A selenium dopant on an arsenic site in Al5P4As (R3m, rhombohedral) (substituted fraction x = 1/4) was studied in DFT-LDA, where its substitution energy equals 0.08 eV.
Within HSE06@PBE, a sheet of BiSbS3 (Cm) (2 layers) is found to have a calculated band gap of 1.60 eV.
Within optB86b-vdW, the indium(III) antimonide (010) surface (Pmmn, orthorhombic) (6.1-Å-thick slab) (remark: doubtful: it includes the strain energy of another functional's geometry) is found to have a surface energy of 0.47 J/m2.
Within MS2, SiGe (Iba2, orthorhombic) (remark: doubtful: it includes the strain energy of another functional's geometry) is found to have a formation energy of 0.19 eV/atom.